Simulation summary

Crystal; Case; Method; Remark; Result
a-SiO2 (4.1 Si-CH3/nm²); "surface C atom (bonded to 3 H, and to N of the adsorbate; 0.5 Å above the adsorbate-free surface's top heavy atom) beside reacted NO (turned into CH3NO (with CH3 from the slab, on Si)), coverage = 0.69/nm2"; r2SCAN on r2SCAN+rVV10 geometries; "one small patch, and a learned potential made the glass; other products may be lower"; "Bader charge of C (ground state) 0.35 e; Bader charge of C (with the core hole, counting its charge) -0.77 e"
a-HfO2 (6.7 OH/nm²); C atom (bonded to 2 H and 2 F) of intact adsorbed CH2F2, coverage = 0.84/nm2; r2SCAN on r2SCAN+rVV10 geometries; one small patch, and a learned potential made the glass; Bader charge of C (ground state) 1.08 e